First-principles data

low-density amorphous InGaZnO4 (5.24 g/cm³), In atom (bonded to 4 O and 1 H; to 5 O without the defect; 2.09 Å from the defect) at interstitial H (charge -1; as H on metal; nearest metals In at 1.9 Å, In at 2.1 Å, Ga at 3.1 Å, Ga at 3.1 Å and Zn at 3.4 Å)
functional: r2SCAN meta-GGA
remark: such values missed their lab check, which had only other elements; a learned potential made the glass; usually not the lowest form at this charge
C_Q (e²qQ/h) of ¹¹⁵In: -227 MHz
EFG asymmetry parameter η: 0.68